Computed values

DFT (r2SCAN) gives Cs4As2O7 in C2, No. 5 an E_form of -1.81 eV per atom.

r2SCAN+rVV10 gives C6H18Cl4N2Pt in P2_1/c, No. 14 a modulus of rigidity (G) of 7.5 GPa, a modulus of elasticity of 18.8 GPa, a Poisson ratio of 0.25, a ρ_calc of 2.43 g/cm3, a bulk modulus B of 12.5 GPa and a universal elastic anisotropy index of 0.63.

r2SCAN+rVV10 gives ZnC2O4N4H6 in Pc, No. 7 a minimum nitrogen–hydrogen bond distance d_min of 1.02 Å, a minimum carbon–oxygen bond distance d_min of 1.26 Å and a minimum zinc–oxygen bond distance d_min of 2.03 Å.

DFT (r2SCAN) predicts that La2Au3Al4Si2 in Cmmm has a bandwidth of hyperbolic dispersion of 0.00 eV and a mean imaginary part of the interband dielectric function from 800 to 2500 nm of 33.

hybrid DFT (HSE06) gives CdMgCs2Br6 in R-3m, No. 166 a calculated Eg of 3.66 eV.

DFT (r2SCAN) gives Ru2TaHf in Fm-3m, No. 225 a saturation magnetisation μ_0M_s of 0.056 T and an electron spin polarisation at εF of 41 %.

r2SCAN+rVV10 gives C9H10NO9Tb in P-1, No. 2 an elastic tensor component C24 of -0.8 GPa, an elastic tensor component C25 of 3.0 GPa, an elastic tensor component C26 of 1.9 GPa, an elastic tensor component C34 of -3.6 GPa, an elastic tensor component C35 of 18.7 GPa and an elastic tensor component C36 of -1.5 GPa.

DFT (r2SCAN) gives Na2Ga2As3 in P21/c an average Bader charge of Na of 0.84 e, an average Bader charge of Ga of 0.65 e and an average Bader charge of As of -0.99 e.